{"formula": "diffusion of the Si self-interstitial along the coincidence interface of tetragonal WSi2(110) with Ta-terminated WC-type TaN(0001)", "case": "4:9 coincidence cell, rotation angle 0.2°, TaN strained by 3.1% and 2.3%", "xc": "r2SCAN", "remark": "this method missed its lab check; an idealized interface", "segregation energy from the same defect in bulk WSi2 (negative if bound) [eV]": -2.77}
{"formula": "diffusion of the pair of substitutional Al and a vacancy on Si sites along the (211) twin boundary in C11b WSi2", "xc": "r2SCAN", "remark": "not checked against measurements", "segregation energy from the same defect in bulk WSi2 (negative if bound) [eV]": -1.04}